Computed values

With transition-state theory on optB88-vdW//r2SCAN+rVV10, we obtain for the reaction RuO4 → RuO4* (in which the surface's Si-N bond parts) at a full inhibitor layer of HCOOH (bound by HCOOH + NH2* → CHO2* + NH3; 4.3 per nm²), less one molecule per cell, on amorphous Si<sub>3</sub>N<sub>4</sub>, surface groups: 4.3 NH<sub>2</sub>/nm² + 4.3 NH/nm² (1.16 nm² cell, gas at 10 Pa) (remark: not checked against measurements; a higher saddle may lie on the way; from a constrained structure, not a true saddle; its edge-sharing tetrahedra may be unusually reactive; one patch of a glass that a learned potential made; the slab has a lower form; with estimated vibrations) a log10 of the first-order rate constant for reaction of the adsorbed species, in s⁻¹, at 250 °C of -13.4.

With transition-state theory on ωB97M-V//r2SCAN+rVV10, we obtain for the reaction MeSO3H → O3SMe* + H* (by O-H scission, opening one of the surface's Si-O bonds; MeSO3H = methanesulfonic acid) on OH-terminated amorphous SiO<sub>2</sub> (4.1 OH nm⁻²) (1.45 nm² cell, gas at 10 Pa) (remark: r2SCAN+rVV10 missed its lab check on sticking probabilities; a lower path may exist; one patch of a glass that a learned potential made; the slab has a lower form; with estimated vibrations) a log10 of the first-order rate constant for reaction of the adsorbed species, in s⁻¹, at 250 °C of -1.3.